Crystal	Space group	Case	Theory	Remark	Result
In4GaAsSb4	R3m	-	DFT (PBEsol)	-	energy of formation -0.1 eV/atom
CsNa2I3 (cesium sodium iodide)	P-3m1	-	PET-OMAD-S (machine-learned potential)	-	shear modulus (Hill average) 6.13 GPa; Young's modulus (Hill average) 15.90 GPa; elastic constant C11 18.94 GPa; elastic constant C12 7.92 GPa; elastic constant C13 10.82 GPa; elastic constant C33 21.75 GPa
SnGeSb2S5	R3m	-	DFT-LDA	-	density of states within about 0.2 eV of the Fermi level 0.125 states/eV per atom
In2BP3	I-4m2	-	r2SCAN meta-GGA	-	energy of formation 0.0 eV/atom
Zr3PtS4Se2Te2	P1	-	r2SCAN+D3(BJ)	without LO-TO splitting	top optical phonon 325 cm-1
BaAgZnAs2 (barium silver zinc arsenide)	I-4m2	-	DFT (PBEsol)	-	elastic constant C33 70.21 GPa; elastic constant C44 17.13 GPa; Drude plasma energy (mean over directions) 3.807 eV; Drude plasma energy (in the basal plane) 3.254 eV; Drude plasma energy (along c) 4.723 eV; resistivity times mean free path, ρλ (mean over directions) 21.57 10⁻¹⁶ Ω m²
As4O7	P-1	-	DFT (PBEsol)	-	shear modulus (Hill average) 34.00 GPa; Young's modulus (Hill average) 77.59 GPa; Poisson's ratio (Hill average) 0.141; longitudinal speed of sound in a polycrystal 4.124 km/s; transverse speed of sound in a polycrystal 2.666 km/s
ZnSn2O5 (zinc tin oxide)	Cmcm	-	SevenNet-l3i5 (machine-learned potential)	-	volume 14 Å³/atom
NiZnTe	F-43m	-	HSE06 hybrid DFT	-	elastic constant C44 39.28 GPa; Poisson's ratio (Hill average) 0.347; longitudinal speed of sound in a polycrystal 4.278 km/s; transverse speed of sound in a polycrystal 2.068 km/s; elastic Debye temperature 266.2 K
Mg2InNbO6 (magnesium indium niobium oxide)	R3	same cell size and shape as Mg2LaNbO6	MACE-MPA-0 (machine-learned potential)	without LO-TO splitting	top optical phonon 671 cm-1
L12 TiPd3	Pm-3m	-2% biaxial strain in the (001) plane	MEAM (force field)	-	energy relative to the unstrained cell 5.640 meV/atom; mean in-plane stress, positive in tension -3.248 GPa
Fr3AtI2Br3Cl3	Cm	-	PET-MAD-S 1.6 (machine-learned potential)	-	shear modulus (Hill average) 9.36 GPa; Young's modulus (Hill average) 23.56 GPa; highest zone-centre vibration of the computed cell 214.5 cm⁻¹; energy of mixing from FrIBrCl and FrAtBrCl in the R3m structure -0.119 meV/atom; Poisson's ratio (Hill average) 0.259; longitudinal speed of sound in a polycrystal 2.326 km/s
Ti2Pt2S3Se5	Pm	uniaxial strain ε = +1.5% along [001]	r2SCAN+D3(BJ)	-	lowest optical phonon at the zone centre (negative if imaginary) -64.15 cm⁻¹
YCuGe (yttrium copper germanide)	P63mc	-	HSE06 hybrid DFT	-	volume 19 Å³/atom
LiScNiSi (lithium scandium nickel silicide)	F-43m	(001) plane strained biaxially by +2.4%, remaining dimensions unchanged	rev-vdW-DF2	-	calculated band gap 0.6 eV
CsLiSeO4	F-43m	-	HSE06 hybrid DFT	-	calculated band gap 6.1 eV